{"compound": "baddeleyite-type hafnium dioxide", "system": "Cu substituting for Hf, total spin moment of 1 μB in the -2 charge state and 0 μB in the -3 charge state", "method": "HSE06 + one-dimensional multiphonon theory", "remark": "other routes probably dominate; such values missed their lab check badly, and real capture can be far faster", "electron capture cross-section σn at 300 K via direct multiphonon emission, defect charge q = -2 before capture [cm²]": 5e-22, "electron capture cross-section σn at 150 K via direct multiphonon emission, defect charge q = -2 before capture [cm²]": 3.4e-23, "electron capture cross-section σn at 450 K via direct multiphonon emission, defect charge q = -2 before capture [cm²]": 1.7e-21, "Cn (300 K, direct multiphonon capture, defect charge q = -2 before capture) [cm³/s]": 4.7e-15, "activation energy of the electron capture cross-section near 300 K, charge state -2 [eV]": 0.09}